Calculated properties

compound & symmetry & case & method & remark & result \\
\hline
tungsten disilicide & I4/mmm & Rh impurity, chemical potentials bounded by the elemental phases or spontaneous vacancy formation, competing compounds not considered & RPBE on r2SCAN geometries & the same calculation in r2SCAN missed its lab check; may not be converged with the cell's size; this route is in doubt & equilibrium activation energy of diffusion by W vacancies, from its most stable site (W-rich) 8.91 eV; equilibrium activation energy of diffusion by Si vacancies, from its most stable site (W-rich) 2.56 eV; equilibrium activation energy of diffusion by W vacancies, from its most stable site (Si-rich) 8.00 eV; equilibrium activation energy of diffusion by Si vacancies, from its most stable site (Si-rich) 4.38 eV \\
hafnium oxide & Pca2$_1$ & Lu$_\text{Hf}$, charge 0, spin 1/2, about C1 symmetry, nucleus: Hf with 7 O at 2.05 to 2.20 Å, 3.17 Å from the atom with the most spin & PBEsol on HSE06 geometries & a lower, rearranged state exists; the defect's images may have set the spin's place; the electron may be partly the host's own; the isotropic part lacks core polarization & isotropic ¹⁷⁷Hf hyperfine coupling a -6.72 MHz; axial ¹⁷⁷Hf hyperfine coupling b (A∥ = a + 2b) -0.16 MHz \\
amorphous phase of Ta$_2$O$_5$ & - & reaction Ta-O + H2S → Ta-SH + H-O of one molecule with one Ta-O bond, minimum from a search over such bonds & r2SCAN+rVV10 & this method missed its lab check on reaction energies; a learned potential made the glass; the search is unsure in glasses with a metal; the attacked bond doesn't fully break & reaction energy (from the free gas and the empty glass, negative if favourable) -0.15 eV \\
a-InGaZnO (In:Ga:Zn = 1:3:6) & - & In atom (bonded to 4 O; 2.99 Å from the defect) at interstitial H (charge -1; as H on metal; nearest metals Ga at 1.6 Å, Ga at 2.0 Å, Ga at 2.9 Å, In at 3.0 Å and Zn at 3.3 Å) & r2SCAN & such values missed their lab check, which had only other elements; a learned potential made the glass; usually not the lowest form at this charge & quadrupole coupling C_Q of ¹¹⁵In -168 MHz; field-gradient asymmetry η 0.27 \\
single Sb adatom at a close-packed step of Au(100) & - & - & RPBE & not checked against measurements & adsorption energy at the step's foot, from the free atom (negative if bound) -2.936 eV \\
beta-gallium oxide & - & C$_\text{O}$–Sn$_\text{Ga}$, lowest-energy configuration for each charge state & HSE06 & not checked against measurements & change in formation energy at a hydrostatic volume change of -1.5% (charge -1, Fermi level at the valence band top) 282 meV; change in formation energy at a hydrostatic volume change of +1.5% (charge -1, Fermi level at the valence band top) -277 meV; change in formation energy at -2% biaxial strain in the (001) plane (charge -1, Fermi level at the valence band top) 576 meV; change in formation energy at +2% biaxial strain in the (001) plane (charge -1, Fermi level at the valence band top) -654 meV; change in formation energy at -1% strain under uniaxial stress along [100] (charge -1, Fermi level at the valence band top) 81 meV; change in formation energy at +1% strain under uniaxial stress along [100] (charge -1, Fermi level at the valence band top) -81 meV \\
a single Ta adatom on Cu(100) under 1.5% of biaxial compression & - & - & r2SCAN+rVV10 & this method missed its lab check on metal adatoms; functionals disagree on its spin & adsorption energy from the free atom (negative if bound) -4.597 eV \\
a-InGaZnO (In:Ga:Zn = 5:1:3) & - & O atom (neighbours Zn at 1.98 Å (which has 4 O), In at 2.19 Å (5 O), In at 2.30 Å (4 O), In at 2.34 Å (6 O); 3.65 Å from the defect) at an O vacancy (charge 0; the missing O was bonded to 2 In and 2 Zn; nearest metals Zn at 1.5 Å, In at 1.9 Å, In at 2.0 Å, Zn at 2.9 Å and Zn at 3.5 Å), spectrum broadened by 1 eV, photon energies calibrated using the experimental ZnO peak & LAK with a full core hole on r2SCAN geometries & such values missed their lab check; a learned potential made the glass; the structure isn't a minimum in HSE06 & onset of the O K-edge absorption (where the cross-section reaches 0.25 Mb) 531.09 eV; centroid of the O K-edge absorption (over 528 to 548 eV) 537.96 eV; peak energy of the O K-edge absorption (1st of 3 peaks) 532.5 eV; peak energy of the O K-edge absorption (2nd of 3 peaks) 536.7 eV; peak energy of the O K-edge absorption (3rd of 3 peaks) 543.4 eV \\
single H atom inserted into amorphous Ru$_{37}$Ta$_{37}$N$_{26}$ & - & mean across supercells, equilibrium occupancy θ = 0.5 at the most stable site, ideal H$_2$ gas & r2SCAN & not checked against measurements; a learned potential made the glass & log10 of the gas pressure in bar (25 °C) -3.0; log10 of the gas pressure in bar (100 °C) -1.1; log10 of the gas pressure in bar (400 °C) 2.5 \\
amorphous indium zinc oxide with an atomic In:Zn ratio of 5:1 & - & O atom (bonded to 3 In; 3.16 Å from the defect) at interstitial H (charge +1; as a hydroxyl; nearest metals In at 2.6 Å, In at 2.8 Å, In at 2.9 Å, In at 2.9 Å and In at 3.1 Å) & LAK on r2SCAN geometries & such values missed their lab check; a learned potential made the glass & quadrupole coupling C_Q of ¹⁷O 4.99 MHz \\
amorphous gallium zinc oxide with an atomic Ga:Zn ratio of 2:1 & - & O atom (bonded to 1 Ga and 2 Zn; 2.50 Å from the defect) at an O vacancy holding two H (charge 0; as two H on metals; the missing O was bonded to 2 Ga and 2 Zn; nearest metals Ga at 2.2 Å, Ga at 2.4 Å, Zn at 2.5 Å, Zn at 2.6 Å and Ga at 3.6 Å) & HSE06 on r2SCAN geometries & such values missed their lab check; a learned potential made the glass & quadrupole coupling C_Q of ¹⁷O 5.46 MHz \\
gaseous TaCl(OMe) & - & name: chloro(methoxo)tantalum & binary-encounter-Bethe (BEB) theory on G0W0 levels//ωB97X-D3(BJ) & not checked against measurements; a ground state's spin is unsure; spin-contaminated & total electron-impact ionization cross section at 8 eV 0.202 Å²; total electron-impact ionization cross section at 10 eV 1.10 Å²; total electron-impact ionization cross section at 12 eV 1.94 Å²; total electron-impact ionization cross section at 15 eV 3.93 Å²; total electron-impact ionization cross section at 20 eV 6.99 Å²; total electron-impact ionization cross section at 30 eV 10.9 Å² \\